Calculated properties

compound, symmetry, system, theory, remark, result
intermetallic Ni2AuGa, No. 123, biaxially strained by -1.2% in the (001) plane, PET-OMat-S (machine-learned potential), -, lowest zone-center optical phonon frequency (negative if imaginary) 94.67 cm-1
tungsten gallium carbide (W2GaC), No. 194, at p = 6 GPa, DFT-HSE06, without LO-TO splitting, ω_max(Γ) 683 cm-1
rock-salt HfC, Fm-3m, -, DFT (LDA), -, atomic volume 11.9 Å³/atom
NiCaGeSi2, No. 107, -, HISS, -, D(E) averaged from about 0.2 eV below to about 0.2 eV above EF 0.221 states/eV per atom
intermetallic Ba2Zn2Al, No. 71, -, DFT (LDA), without LO-TO splitting, ω_max(Γ) 314 cm-1
intermetallic Ru2Al3, No. 139, shear strain of +3.38% between the [100] and [001] directions, DFT-r2SCAN, -, average distance from each atom to its closest neighbor 2.519 angstrom; shortest Al–neighbor distance in the first coordination shell 2.497 angstrom; distance from aluminum to the furthest atom in its first coordination sphere 3.079 angstrom
hafnium titanium sulfide (HfTiS6), No. 6, -, vdW-DF-C09, doubtful: it includes the strain energy of another functional's geometry, mixing energy relative to HfS3 and TiS3 in the P21/m structure 10.06 meV per atom
Nb2CSe2, R-3m, -, DFT (LDA), -, D(E) averaged from about 0.2 eV below to about 0.2 eV above EF 0.227 states/eV per atom